Q: What does PET-OMAD-S (machine-learned potential) give for tantalum niobium carbide (TaNb5C6) (space group P-6) (remark: doubtful: the cell and its end members may not have kept one structure)?
A: The mixing enthalpy with respect to P-62m TaC and P-62m NbC is -5.905 meV atom⁻¹.